[r2SCAN+rVV10] B7N4As3 (I-4m2): cell volume per atom = 8.9 Å³ per atom